First-principles data

r2SCAN+rVV10//rev-vdW-DF2 run on CH3OH* dissociation to CH3O* + H* on O/Ru(10-15) with 8.9 O atoms/nm², 1.35 nm² cell (remark: the same calculation in rev-vdW-DF2 missed its lab check on clean surfaces' barriers; the layer rearranges into a higher form than its reference, and a lower one may exist; the search may have missed a lower arrangement of the layer; any barrier to entering the layer is left out) finished: TS energy vs. gas-phase reactant = 0.33 eV
r2SCAN+rVV10//rev-vdW-DF2 run on the reaction NH3* → NH2* + H* on Mo(321) precovered with 10.8 F per nm², 1.11 nm² cell (remark: the same calculation in rev-vdW-DF2 missed its lab check on clean surfaces' barriers; any barrier to entering the layer is left out) finished: TS energy vs. gas-phase reactant = 0.14 eV